DFT results

r²SCAN gives MnAlSi in I4mm a G of 147 GPa and an elastic modulus (E) of 344 GPa. PBEsol gives Sr2La2NiTa2N7 in Immm a G of 57 GPa and an elastic modulus (E) of 147 GPa. PBEsol predicts that LuMnCoSi2 in P4/nmm has a G of 90 GPa and an elastic modulus (E) of 227 GPa. PBEsol predicts that NiPd3Cu2 in P-3m1 has a G of 71 GPa and an elastic modulus (E) of 191 GPa. r²SCAN+rVV10 predicts that K2TiO3 in Cmcm has a G of 30 GPa and an elastic modulus (E) of 77 GPa. r²SCAN predicts that RbNaO in P4/nmm has a G of 18 GPa and an elastic modulus (E) of 47 GPa. r²SCAN gives AgBS2 in I-42d a G of 27 GPa and an elastic modulus (E) of 73 GPa. PBEsol gives FeAl2B2 in P4/mbm a G of 134.1 GPa and an elastic modulus (E) of 331 GPa. r²SCAN+U gives dolerophanite (Cu2O(SO4)) a G of 23 GPa and an elastic modulus (E) of 62 GPa. r²SCAN predicts that Zn4Te3Se in Pmn2_1 has a G of 26 GPa and an elastic modulus (E) of 67 GPa. When GeS2 (amorphous) is measured, the shear modulus is 6.06 GPa (glass, listed for glass transition range) and the Young's modulus is 20 GPa. r²SCAN predicts that GeS2 in P-3m1 has a G of 21 GPa and an elastic modulus (E) of 51 GPa. In the lab, Mg2Si (Fm-3m) shows a shear modulus of 47.6 GPa (Voigt average from measured stiffnesses) and a Young's modulus of 117 GPa. r²SCAN+rVV10 predicts that Mg2Si in Fm-3m has a G of 52 GPa and an elastic modulus (E) of 120 GPa. r²SCAN gives Fe3SeS2 in P-62m a G of 17 GPa and an elastic modulus (E) of 48 GPa. r²SCAN+rVV10 predicts that Mn2SiTe4 in I-4 has a G of 15 GPa and an elastic modulus (E) of 40 GPa. r²SCAN predicts that HfCr4C5 in P6_3/mmc has a G of 207 GPa and an elastic modulus (E) of 511 GPa. r²SCAN+U gives NaCoF3 in Cmcm a G of 30 GPa and an elastic modulus (E) of 80 GPa. r²SCAN predicts that LiSr2BrO6 in Fm-3m has a G of 66 GPa and an elastic modulus (E) of 163 GPa. r²SCAN+U+rVV10 predicts that CdMnGeO4 in Pnma has a G of 36.9 GPa and an elastic modulus (E) of 101 GPa. r²SCAN+U predicts that NaMn2O4 in Pnma has a G of 74 GPa and an elastic modulus (E) of 184 GPa. r²SCAN predicts that Mn3SiC in Cmcm has a G of 91 GPa and an elastic modulus (E) of 236 GPa. r²SCAN gives Gd7Ni4Sb7 in R3 a G of 48 GPa and an elastic modulus (E) of 120 GPa. r²SCAN predicts that Co2Rh in Pnma has a G of 71 GPa and an elastic modulus (E) of 193 GPa. r²SCAN gives MnGa3As4 in P-43m a G of 21 GPa and an elastic modulus (E) of 56 GPa. r²SCAN+U gives Li2CuVO4 in I-42m a G of 35 GPa and an elastic modulus (E) of 93 GPa. r²SCAN gives Ba4TiNb3O12 in Im-3m a G of 104 GPa and an elastic modulus (E) of 263 GPa. r²SCAN predicts that KBaMn4Cu2As5 in I4mm has a G of 23 GPa and an elastic modulus (E) of 57 GPa. PBEsol predicts that FrK2As in Fm-3m has a G of 7 GPa and an elastic modulus (E) of 19 GPa. r²SCAN gives NiPd2 in P4/mmm a G of 70 GPa and an elastic modulus (E) of 187 GPa. r²SCAN predicts that SmNi3Al4O12 in Im-3 has a G of 144 GPa and an elastic modulus (E) of 359 GPa. r²SCAN predicts that BiRuO4 in P2/c has a G of 61 GPa and an elastic modulus (E) of 159 GPa. r²SCAN gives SiB5C in C2/m a G of 191 GPa and an elastic modulus (E) of 438 GPa. r²SCAN+U gives TiV3O8 in P1 a G of 62 GPa and an elastic modulus (E) of 166 GPa.